DFT results

1. Rh8Pt3 in C2/m: r2SCAN nearest neighbours (Rh–Pt) 2.69 Å, nearest neighbours (Rh–Rh) 2.69 Å
2. BaSrCuGe3 (barium strontium copper germanide) in Fmmm, No. 69: r2SCAN unscreened plasma energy of free electrons 1.66 eV, least unscreened plasma energy over polarisations 1.27 eV, lowest plasmon 11.86 eV, sunlight absorbed by an opaque piece 57 %, daylight through a 10 nm film 30 %, width of hyperbolic range 0.00 eV